DFT results

At the vdW-DF2 level, EtOH adsorbed on θ-TaN(0001), with a full layer of NH in the places of the next N (coverage 1.12 per nm², intact) (remark: not checked against measurements; an idealized termination) shows an adsorption energy (negative if bound) of -0.36 eV.